First-principles data

| compound | space group | case | method | remark | result |
|---|---|---|---|---|---|
| reaction HfCp2(NH)Cl2* → HfCp2Cl2* + NH* on Hf/N-terminated HfN(100) | - | - | harmonic transition-state theory on optB88-vdW//rev-vdW-DF2 | the same calculation in rev-vdW-DF2 missed its lab check on barriers; only an estimate, as no saddle converged | log10(k1/s⁻¹), forward step, T = 200 °C -15.9; log10(k1/s⁻¹), forward step, T = 300 °C -10.8; log10(k1/s⁻¹), forward step, T = 400 °C -7.1; 300 °C reverse rate constant per site at unit coverages, log10(k/s⁻¹) 0.6 |
| monoclinic zirconium(IV) oxide | P2₁/c | Ni incorporated on the Zr sublattice, total magnetic moment 2 μB for q = 0 and 1 μB for q = -1 | DD-r2SCAN | the same atoms are lower as another defect; the host also self-traps holes; such values missed their lab check | E_abs for hole photoemission to the valence band from q = 0 (vertical) 2.89 eV |
| β-Si3N4(0001) with 6.0 NH2 and 6.0 NH per nm², then modified (NH2 replaced by Br: 0.7 per nm²) | - | recoil ejection of Br from the surface, kick along the outward normal to the Br atom, which has 1 Br-Si bond to the surface and lies 0.28 Å below the highest atom, 1.50 nm² cell at 0 K | HSE06 on r2SCAN geometries | not checked against measurements | energy to remove a neutral Br atom to infinity without relaxation 4.25 eV |
| Si₄O₅N₂ on (001) silicon | - | Si atom (bonded to 3 O at 1.63 to 1.64 Å and 1 N at 1.72 Å; bonded to the added O; 2.7 Å into the amorphous Si4O5N2 from the interface) at an N dangling bond (backed by two Si) with O in place of the N (charge 0; 3.6 Å into the amorphous Si4O5N2 from the interface) in a stack | HSE06 | one small model of the interface | q_IAO(Si) in the ground state 1.73 e |
| a-InGaO (In:Ga = 3:1) | - | O atom (bonded to 3 In at 2.05 to 2.13 Å), defect-free, melt-quenched sample 8 | HSE06 on r2SCAN geometries | such values missed their lab check; a learned potential made the glass | C_Q(¹⁷O) 5.63 MHz |
| [Ge(C₂H₃O₂)(C₂H₄O₂)(OH)₃] = [Ge(C₂H₃O₂)₂(OH)₃]⁻ + H⁺ in aqueous solution | - | ligand, in any protonation state: acetate | ωB97M-V/C-PCM//B3LYP-D4 with no outer waters and a literature proton hydration energy | the same calculation in ωB97M-V/SMD missed its lab check | acidity constant pK_a at 25 °C 1.4 |
| amorphous Ga-Zn oxide (Ga:Zn = 1:2) | - | O atom (neighbours Ga at 1.83 Å (which has 4 O), Zn at 1.88 Å (4 O), Zn at 1.92 Å (4 O); 3.75 Å from the defect) at an O vacancy (charge +2; the missing O was bonded to 1 Ga and 2 Zn; nearest metals Zn at 2.4 Å, Ga at 2.4 Å, Zn at 3.0 Å, Zn at 3.2 Å and Zn at 3.5 Å), 1 eV broadening, energy scale calibrated to ZnO's measured peak | LAK with a full core hole on r2SCAN geometries | not checked against measurements; a learned potential made the glass | absolute height of the 1st of 3 peaks in the oxygen K-edge absorption spectrum 1.14 Mb; peak absorption cross section at the oxygen K edge (2nd peak out of 3) 0.67 Mb; O K-edge absorption cross section at the 3rd of 3 peaks 0.42 Mb |
| HBr on Ge(100)-(2×1) where every dimer carries one SH on one atom and one H on the other, the SH always on the same side of the row | - | intact molecule, surface coverage 0.78 nm^-2 | RPBE-D3//r2SCAN+rVV10 | not checked against measurements | ΔE_ads (negative means binding) -0.34 eV |
| SiH₂Cl₂ on OH-terminated Si(111), all top-layer Si dangling bonds capped by OH | - | intact molecule, surface coverage 0.87 nm^-2 | r2SCAN+rVV10 | not checked against measurements; an idealized termination | ΔE_ads (negative means binding) -0.41 eV |
| a-GaZnO (Ga:Zn = 1:5) | - | O atom (of a hydroxyl; neighbours Zn at 1.94 Å (which has 4 O), Zn at 2.08 Å (4 O), Zn at 2.12 Å (4 O); H at 0.967 Å; 0.97 Å from the defect) at interstitial H (charge +1; as a hydroxyl; nearest metals Zn at 2.4 Å, Zn at 2.6 Å, Zn at 2.6 Å, Zn at 2.6 Å and Zn at 2.7 Å), broadened by 1 eV, energy scale aligned to the experimental peak of ZnO | r2SCAN with a full core hole | such values missed their lab check; a learned potential made the glass | onset energy of the oxygen K-edge NEXAFS spectrum at the 0.25 Mb level 533.58 eV; normalized first moment of the O K-edge XAS spectrum over 528–548 eV 539.50 eV; energy of the 1st of 3 peaks in the oxygen K-edge X-ray absorption spectrum 535.2 eV; position of the 2nd of 3 oxygen K-edge absorption peaks 537.9 eV; O K-edge absorption peak energy (3rd of 3 peaks) 544.9 eV |
| free-standing (001) slab of monoclinic (P21/c) ZrO₂ with 6 cation layers | - | 2×1 cell, bare, 1 Ca and 1 V_O per 54 Å² cell with Ca substituted for Zr, dopants in the middle layers | one-shot HSE06 on r2SCAN+rVV10 orbitals and geometries | not checked against measurements; the doped film is only metastable; the k-mesh can miss a band edge | higher of the two faces' vacuum levels minus the valence band edge energy 8.89 eV; ionization potential (IP) at the face with the lower vacuum level 8.45 eV; EA (higher-vacuum-level surface) 3.83 eV; lower-vacuum-level-side electron affinity 3.39 eV; calculated energy band gap (counting any surface states) 5.1 eV |
| first intermediate in the aqueous cleavage of the Si-O bond of Si(OSiH3)2(CH3)-OSiH3 (a cluster model of a low-k organosilicate) by water (helped by F⁻) | - | 3 further explicit waters, etchant at 1 mol/L, associative path; at this point: adduct | ωB97M-V/SMD//B3LYP-D4 | - | Wiberg bond index of the Si–O bond to the leaving group 0.69; IAO charge on the central Si atom 1.76 e; partial charge on the leaving oxygen from intrinsic atomic orbital analysis -1.01 e |
| rutile GeO2 | P42/mnm | vanadium (V, which isn't a vacancy) on Ge's site, charge 0, spin 1/2, about D2h symmetry, nucleus: Ge with 6 O at 1.87 to 1.92 Å, 2.89 Å from the atom with the most spin, mean of 2 alike | PBEsol on HSE06 geometries | the isotropic part lacks core polarization | isotropic component of the germanium-73 hyperfine tensor -46.4 MHz; uniaxial part (A∥ − A_iso)/2 of the Ge-73 hyperfine tensor -0.52 MHz |
| orthorhombic lead(II) zirconate | - | Er incorporated on the Pb sublattice, Wyckoff 4h site, 8 O neighbours at 2.73 Å on average, chemical potentials of the pure elements | rev-vdW-DF2 with HSE06 band edges | the guest's 4f shell is frozen; not checked against measurements | E_form (EF at midgap) -5.18 eV; lowest-formation-energy charge state at midgap 1 e |
| (0001)-oriented α-Al₂O₃ with its surface hydroxylated to 15.3 bridging OH per nm² | - | C atom (bonded to N and 3 C) of intact adsorbed Ta(NtBu)(NMe2)3, adsorbed at a surface density of 0.73 × 10¹⁴ per cm² | PBEsol ΔSCF on r2SCAN+rVV10 geometries | not checked against measurements | core-level C 1s binding-energy shift (relative to C bonded to N and 3 C in gaseous Ta(NtBu)(NMe2)3) -0.98 eV |
| (111)-oriented polar orthorhombic Hf₀.₅Zr₀.₅O₂ (space group Pca2_1) between short-circuited (0001)-oriented ruthenium electrodes | - | 6 cation planes thick, ordered alloy, hcp Ru strained to fit the film, abrupt single-domain model, polarization counted from cubic fluorite, with Sc in place of all the outermost cations and 1/2 O removed for each outermost cation at its top interface, at the bottom electrode | r2SCAN+rVV10 | this method missed its lab check; includes any change in the interface's bonding | change in electron Schottky barrier height on polarization reversal (P away from minus toward the electrode) -0.18 eV; effective screening length of the metal–ferroelectric interface -0.025 angstrom |
| m-hafnium(IV) oxide | - | Tc incorporated on the Hf sublattice, charge +1, spin 1, about C1 symmetry, nucleus: O with 1 Tc at 2.08 Å and 3 Hf at 2.19 to 2.29 Å, 2.08 Å from the atom with the most spin | HSE06 | - | ¹⁷O principal hyperfine coupling constant (smallest in magnitude) -2.64 MHz; intermediate-magnitude principal value of the ¹⁷O hyperfine tensor 4.48 MHz; ¹⁷O HFC principal value Aii (greatest in magnitude) -7.91 MHz; A_iso^core(¹⁷O) 2.20 MHz |
| platinum dialuminide (PtAl₂) | Fm3̄m | vanadium diffusing by the vacancy mechanism, on the Al sublattice, in a pair with one Al vacancy | RPBE on r2SCAN geometries | not checked against measurements | vacancy–solute binding energy, positive for attraction 0.03 eV |
| α-cristobalite SiO2(101) with 4.9 single silanols per nm² | - | band of the symmetric N-H stretch of weakly hydrogen-bonded NH2 bonded to N (mixed with the N-H stretch of NH bonded to Mo and N; one mode per cell) at the reacting site after the step O-MoCl4* + N2H4 → O-MoCl3(NHNH2)* + HCl (earlier: MoCl5 binds at O-H and loses Cl as HCl), 1.6 nm² cell | r2SCAN+rVV10 | such values missed their lab check in r2SCAN+rVV10; the product may have lower forms; rough for a hydrogen-bonded group | anharmonic wavenumber estimated from a Morse potential 3261 cm⁻¹ |
| hexagonal gallium mononitride | - | Fe incorporated on the Ga sublattice adjacent to Be incorporated on the Ga sublattice, charge -1, spin 5/2, about C1 symmetry, nucleus: Ga with 4 N at 1.93 to 1.97 Å, 3.12 Å from the atom with the most spin, mean of 2 alike | r2SCAN on HSE06 geometries | - | CQ(⁶⁹Ga) -7.94 MHz; local spin population from Voronoi analysis 0.013 electrons |
| an extra Ni atom in amorphous ZnSnO3 | - | charge +3, Fermi level at mid-gap, mean over cells' lowest sites | DD-PBE0 on r2SCAN geometries | not checked against measurements; a learned potential made the glass; charge or spin leaves the guest in some cells | solution energy relative to a free Ni atom -5.18 eV |
| amorphous multicomponent oxide with In, Ga and Zn cations in a mole ratio of 2:2:1 | - | O atom (neighbours Ga at 1.81 Å (which has 4 O), Zn at 2.00 Å (5 O), In at 2.15 Å (6 O), In at 2.51 Å (6 O)), no defects, quench #8, broadening = 1 eV, energy calibrated to expt. ZnO peak | LAK with a full core hole on r2SCAN geometries | not checked against measurements; a learned potential made the glass | absolute height of the 1st of 3 peaks in the oxygen K-edge absorption spectrum 0.88 Mb; peak absorption cross section at the oxygen K edge (2nd peak out of 3) 1.05 Mb; O K-edge absorption cross section at the 3rd of 3 peaks 0.62 Mb |
| elementary step CH₃CH₂OH* ⟶ CH₃CHOH* + H* on a Ru(0001) surface precovered with hexafluoroacetylacetonate at 1.3 nm⁻² | - | 1.59 nm² cell, hfac: hexafluoroacetylacetonate | harmonic transition-state theory on rev-vdW-DF2 | this method missed its lab check on clean surfaces' barriers; any barrier to entering the layer is left out | log10 of the reactive sticking probability at 300 °C, assuming no blocking by the layer -0.1 |
| ZnTe | F-43m | Ir on Zn's site | HSE06 | - | luminescence band width at 300 K for capture of a hole by the defect with charge -1 0.33 eV |